First-principles data

[DFT (r2SCAN)] Pd6Al5 (space group Immm), (001) surface, 19.3 Å film: electronic density of states near the Fermi level (within about 0.2 eV) = 0.370 states/eV per atom